Computed values

r²SCAN predicts that Ba2SrCa4Hg (P4/mmm, no. 123) has an E_form of -0.14 eV atom⁻¹.

r²SCAN predicts that MoCrCN (R3m) has a shear modulus of 202.9 GPa and a Young's modulus of elasticity of 498 GPa.

r²SCAN gives NiPdO2 (R-3m) (remark: the magnetic order is undecided) a maximum local moment m_max of 1.03 Bohr magnetons, a magnetization of 0.29 T, a magnitude of the spin polarisation P at the Fermi energy of 74 % and an energy by which FM order is favored over the best competing order of 1 meV per magnetic atom.

r2SCAN+U gives Sr2CrNpO6 (I4/m, no. 87) a volume per atom of 13.4 Å^3/atom.

r2SCAN+rVV10 predicts that CsYCdTe3 (Cmcm) has a calculated energy gap of 1.85 eV.

HSE06 gives CuCoF6 (P312) a calculated energy gap of 3.19 eV.

r2SCAN+rVV10 predicts that NbTeI3 (P2/c) has a density of 5.59 g/cm3, a formation energy with respect to competing phases of -17 meV/atom and an atomisation energy per atom of 3.28 eV atom⁻¹.

r²SCAN gives ZrNbF8 (Cmmm, no. 65) a volume per atom of 13.6 Å^3/atom.

r²SCAN gives LiMgAlH6 (P21, no. 4) a total magnetic moment per atom of 0.00 Bohr magnetons per atom.

HSE06 predicts that NaBeP (Pnma, no. 62) has a calculated lowest direct bandgap of 2.43 eV.

r²SCAN gives Lu4O5S (C2/c, no. 15) a density of 9.52 g/cm3 and an atomisation energy per atom of 7.00 eV atom⁻¹.

PBE predicts that CuPt3O6 (Cmmm, no. 65) has a volume per atom of 12.0 Å^3/atom.

r2SCAN+rVV10 predicts that InTeCl (P21/c) has a density of 4.96 g/cm3, a formation energy with respect to competing phases of -3 meV/atom and an atomisation energy per atom of 3.01 eV atom⁻¹.

r²SCAN gives Co8H (P-3m1, no. 164) a total magnetic moment per atom of 1.60 Bohr magnetons per atom.

HSE06 predicts that NiFeO2(OH) (R3m, no. 160) has a calculated energy gap of 2.72 eV.

r²SCAN gives V2CrSi (Ama2, no. 40) a total magnetic moment per atom of 0.00 Bohr magnetons per atom.

r2SCAN+rVV10 predicts that strontium dihydroxide (Pnma, no. 62) has a density of 3.55 g/cm3, a formation energy with respect to competing phases of -55 meV/atom and an atomisation energy per atom of 4.48 eV atom⁻¹.

HSE06 predicts that RbNaO (P4/nmm) has a calculated lowest direct bandgap of 3.80 eV.

r²SCAN predicts that monoclinic dicopper tin trisulfide has a total magnetic moment per atom of 0.00 Bohr magnetons per atom.

PBEsol+DMFT at 600 K with no U on the anions, paramagnetic gives CaFeO3 (P21/m) (double counting: following, kelvin: 600) a paramagnetic DMFT band gap of 0.5 eV, a maximum single-axis long-lived local moment of the paramagnetic phase from DMFT of 3.7 Bohr magnetons and a maximum root-mean-square z component of the instantaneous local moment in DMFT of 3.82 Bohr magnetons.

r2SCAN+rVV10 predicts that KNaCoO3 (Cc) has a density of 2.97 g/cm3, a formation energy with respect to competing phases of 50 meV/atom and an atomisation energy per atom of 4.07 eV atom⁻¹.

r²SCAN gives BeB2C2 (P63/mmc) a total magnetic moment per atom of 0.00 Bohr magnetons per atom.

PBE predicts that dipotassium hexafluororhenate (P-3m1, no. 164) has a density of 4.30 g/cm3, a formation energy with respect to competing phases of -58 meV/atom and an atomisation energy per atom of 4.33 eV atom⁻¹.

HSE06 predicts that Lu3O4I (Cmcm) has a calculated energy gap of 5.51 eV.

HSE06 gives Cu4Mn7O16 (C2/m) a total magnetic moment per atom of 0.78 Bohr magnetons per atom.

r²SCAN predicts that CeCoAl (C2/m, no. 12) has a density of 6.79 g/cm3, an atomisation energy per atom of 4.56 eV atom⁻¹ and a DOS at the Fermi level of 0.71 per eV per atom.

r2SCAN+U predicts that CdMn2O3 (Cmc21, no. 36) has a volume per atom of 14.3 Å^3/atom.

PBEsol+DMFT at 600 K with a fixed double counting predicts that quadruple perovskite CaCu3Fe4O12 (Im-3, no. 204) (double counting: fixed, kelvin: 600) has a DMFT magnetic-ion character of the band-edge states (lesser of the two edge values, 0 if there is no gap or a broad band defines it) of 0.0 %.

r²SCAN gives Na3LaO2(O2) (P63/mmc, no. 194) a volume per atom of 14.5 Å^3/atom.

PBE gives Cs5AgS2 (Imm2) a volume per atom of 54.7 Å^3/atom.

HSE06 predicts that manganic fluoride (C2/c, no. 15) has a HSE06 band gap reduction on ferromagnetic spin alignment of 0.95 eV and a HSE06 band gap in the ferromagnetic state of 2.38 eV.

PBE predicts that La2Au2Bi (P4/mbm, no. 127) has a density of 10.46 g/cm3, an atomisation energy per atom of 4.29 eV atom⁻¹ and a DOS at the Fermi level of 0.51 per eV per atom.